First-principles data

- wurtzite AlN in P63mc, Sc on Al's site next to a vacancy of N, charge +1: r²SCAN (remark: leaves out electrons in basins with no nucleus) mean Bader charge on the 2 Al atoms in the lower-valued of 2 groups at 2.4 Å from the defect centre 1.90 e, net Bader charge of one aluminum atom located 2.4 Å from the center of the defect, for the higher-valued of 2 kinds of site there 2.07 e, mean Bader charge on 3 N atoms at 2.5 Å from the defect centre -2.24 e, Bader atomic charge at a single N site (distance to defect centre: 2.8 Å) -2.40 e, mean Bader charge on 4 N atoms at 3.2 Å from the defect centre -2.40 e, mean Bader charge on 2 Al atoms at 3.3 Å from the defect centre 2.40 e
- α-Al2O3 in R-3c, C_O-Hf_Al pair, defect charge of -1: r²SCAN mean Bader charge on 2 Al atoms at 2.2 Å from the defect centre 2.46 e, Bader atomic charge at a single O site (distance to defect centre: 2.2 Å) -1.60 e, mean Bader charge on 3 O atoms at 2.3 Å from the defect centre -1.58 e, Bader atomic charge at a single Al site (distance to defect centre: 2.6 Å) 2.46 e, Bader atomic charge at a single O site (distance to defect centre: 2.8 Å) -1.68 e, Bader charge of one O atom 3.1 Å from the defect center (lower value of the 2 types at that distance) -1.68 e
- hydroxylated monoclinic HfO2(-111), with 2.3 terminal OH and 2.3 bridging OH per nm², Al atom (in AlClHO; bonded to O and Cl, and to 2 O of the surface) of the adsorbed product of the step O-AlMeCl* + H2O → O-AlCl(OH)* + CH4 (earlier: AlMe2Cl monomer binds at O-H and loses Me as CH4), coverage 0.76 per nm²: r2SCAN on r2SCAN+rVV10 geometries (remark: the product may have lower forms) ground-state Bader charge of Al 2.46 e, Bader charge on Al in the core-hole state, including the charge of the hole 2.86 e, Bader electron gain ΔN of the adsorbate in response to core ionization (overestimates the transferred charge) 0.31
- ZnO(0001) (wurtzite, hydroxylated, 5.6 bridging OH/nm²), Al atom (in C4H10Al; bonded to 2 C, and to 2 O of the surface) of reacted AlEt3 (split into C4H10Al (on O) and C2H5 (on Zn)), adsorption density 0.92 nm⁻²: r2SCAN on r2SCAN+rVV10 geometries (remark: the slab has an unscreened polarization field; other products may be lower) ground-state Bader charge of Al 2.38 e, Bader charge on Al in the core-hole state, including the charge of the hole 2.58 e, Bader electron gain ΔN of the adsorbate in response to core ionization (overestimates the transferred charge) 0.31
- clean Al(111), surface Al atom (bonded to 9 Al, and to Si of the adsorbate; 0.2 Å above the adsorbate-free surface's top heavy atom) beside reacted Si2Cl6 (split into Cl5Si2 (on Al) and Cl (on Al)), adsorption density 0.91 nm⁻²: r2SCAN on r2SCAN+rVV10 geometries (remark: other products may be lower) ground-state Bader charge of Al 0.53 e, Bader charge on Al in the core-hole state, including the charge of the hole -1.02 e